With RPBE on rescaled r2SCAN geometries, we obtain for cleavage along the (111) plane of AlRu (Pm-3m) (fracture surfaces ending in Ru and Al layers respectively, originally 0.86 Å apart) (remark: not checked against measurements) a relaxed work of separation W_sep in the 1×1 surface cell (both surfaces combined) of 5.22 J m⁻², an unrelaxed work of separation (both surfaces combined) of 5.43 J m⁻² and a σ_max of the rigid traction–separation curve (estimated at the r²SCAN peak position) of 30.8 GPa.
With r2SCAN+rVV10 on r2SCAN geometries, we obtain for cleavage along the (111) plane of CdTe (F-43m) (stepped fracture surface, in-plane cell vectors of 9.27 and 9.27 Å at 60° to each other) (remark: not checked against measurements; may depend on the slab's thickness) a relaxed work of separation W_sep for the lowest-energy structure found with r2SCAN (both surfaces combined) of 0.931 J m⁻².
With DFT-r2SCAN, we obtain for cleavage along the (100) plane of Si (Fd-3m) (interlayer spacing 1.36 Å at the cleavage plane, 7.69 Å × 7.69 Å reconstruction cell) (remark: not checked against measurements) a relaxed work of separation W_sep for the lowest-energy structure found with r2SCAN (both surfaces combined) of 2.93 J m⁻².
With r2SCAN+rVV10 on r2SCAN geometries, we obtain for cleavage fracture on a (111) plane decorated with Ge_Al substitutional defects in Al (Fm-3m) (1 Ge per 4 primitive in-plane unit cells (planar density 3.63 × 10¹⁴ cm⁻²), electrically neutral cell, fracture plane between layers initially 2.30 Å apart) (remark: not checked against measurements) a relaxed W_sep (total for the two surfaces) of 1.973 J m⁻².
With HSE06 on r2SCAN geometries, we obtain for cleavage on the (110) plane of InP (F-43m) (cut between atomic planes 2.09 Å apart, with In and P outermost on both sides) (remark: not checked against measurements) a relaxed work of separation W_sep in the 1×1 surface cell (both surfaces combined) of 1.363 J m⁻².
With DFT-r2SCAN, we obtain for cleavage on the (103) plane of MoSi2 (I4/mmm) (C11b structure, cut between atomic planes 2.00 Å apart, with Mo and Si outermost on both sides) (remark: not checked against measurements; r2SCAN probably overstates the clean faces' magnetism) a relaxed work of separation W_sep in the 1×1 surface cell (both surfaces combined) of 4.84 J m⁻², an unrelaxed work of separation (both surfaces combined) of 5.08 J m⁻², a theoretical cohesive strength for rigid-block separation of 44.0 GPa, a critical opening δ_c at peak cohesive stress of 0.53 Å and an unrelaxed cleavage energy per broken bond of 0.70 eV.
Calculations on cleavage along the (100) plane of Al2MgO4 (Fd-3m) (spinel structure, a corrugated cut whose sides interlock by 0.22 Å, with O outermost on both sides) with PBEsol on rescaled r2SCAN geometries (remark: not checked against measurements; the slab may have begun to change phase, so it may depend on the thickness) yield a relaxed work of separation W_sep in the 1×1 surface cell (both surfaces combined) of 4.08 J m⁻².
Calculations on cleavage along a (111) plane decorated with H interstitials in Cu (Fm-3m) (1 H per 4 primitive in-plane unit cells (planar density 4.52 × 10¹⁴ cm⁻²), electrically neutral cell, fracture plane between layers initially 2.06 Å apart) with DFT-r2SCAN (remark: not checked against measurements) yield a relaxed W_sep (total for the two surfaces) of 2.57 J m⁻².
With PBEsol on rescaled r2SCAN geometries, we obtain for cleavage along the (110) plane of AlIr (Pm-3m) (cleaved between atomic layers 2.12 Å apart, each surface terminated by both Ir and Al) (remark: not checked against measurements) a relaxed work of separation W_sep in the 1×1 surface cell (both surfaces combined) of 4.05 J m⁻², an unrelaxed work of separation (both surfaces combined) of 4.53 J m⁻² and a σ_max of the rigid traction–separation curve (estimated at the r²SCAN peak position) of 32.2 GPa.
Calculations on cleavage along the (10-10) plane of Be (P6_3/mmc) (interlayer spacing 1.31 Å at the cleavage plane) with r2SCAN+rVV10 on r2SCAN geometries (remark: not checked against measurements) yield a relaxed work of separation W_sep in the 1×1 surface cell (both surfaces combined) of 4.29 J m⁻², an unrelaxed work of separation (both surfaces combined) of 4.46 J m⁻² and a σ_max of the rigid traction–separation curve (estimated at the r²SCAN peak position) of 35.1 GPa.
Calculations on cleavage along the (010) plane of TiSi2 (Fddd) (C54 crystal, b axis shortest and c longest, split between planes spaced 1.20 Å, leaving titanium and silicon outermost on each half) with PBEsol on rescaled r2SCAN geometries (remark: not checked against measurements) yield a relaxed work of separation W_sep in the 1×1 surface cell (both surfaces combined) of 4.74 J m⁻², an unrelaxed work of separation (both surfaces combined) of 4.93 J m⁻² and a σ_max of the rigid traction–separation curve (estimated at the r²SCAN peak position) of 33.9 GPa.
Calculations on cleavage along the (310) plane of Ir (Fm-3m) (stepped fracture surface, in-plane cell vectors of 7.19 and 7.19 Å at 115° to each other) with RPBE on rescaled r2SCAN geometries (remark: not checked against measurements) yield a relaxed work of separation W_sep for the lowest-energy structure found with r2SCAN (both surfaces combined) of 5.50 J m⁻².
With RPBE, we obtain for the C54 TiSi2(001) / about 10 Å of melt-quenched TiN / C54 TiSi2(001) junction (the lowest in energy of 3 small samples, listed from the bottom up, close-packed rows parallel, with a the shortest axis and c the longest) (remark: the same calculation in r2SCAN missed its lab check; a learned potential made the glass; the parted faces rebuild) a work of separation after relaxation at the weakest rigid cleavage plane of 1.57 J m⁻².
Calculations on cleavage fracture on a (111) plane decorated with In_Au substitutional defects in Au (Fm-3m) (1 In per 4 primitive in-plane unit cells (planar density 3.39 × 10¹⁴ cm⁻²), electrically neutral cell, fracture plane between layers initially 2.38 Å apart) with r2SCAN+rVV10 on r2SCAN geometries (remark: not checked against measurements) yield a relaxed W_sep (total for the two surfaces) of 2.11 J m⁻².
Calculations on cleavage on the (0001) plane of MoP (P-6m2) (WC-type structure, cut between atomic planes 1.59 Å apart, with P outermost on one side and Mo on the other) with r2SCAN+rVV10 on r2SCAN geometries (remark: not checked against measurements) yield a relaxed work of separation W_sep in the 1×1 surface cell (both surfaces combined) of 6.57 J m⁻², an unrelaxed work of separation (both surfaces combined) of 6.99 J m⁻² and a σ_max of the rigid traction–separation curve (estimated at the r²SCAN peak position) of 49.6 GPa.
With RPBE on rescaled PBEsol geometries, we obtain for cleavage fracture on a (0001) plane decorated with Cd_Co substitutional defects in Co (P6_3/mmc) (1 Cd per 4 primitive in-plane unit cells (planar density 4.78 × 10¹⁴ cm⁻²), electrically neutral cell, fracture plane between layers initially 1.98 Å apart) (remark: not checked against measurements) a relaxed W_sep (total for the two surfaces) of 2.28 J m⁻².